{"formula": "SrCu2B2O6", "sg": "I4/mcm", "xc": "GGA-PBE", "remark": "not the ground state", "net magnetic moment [μB per atom]": 0.00}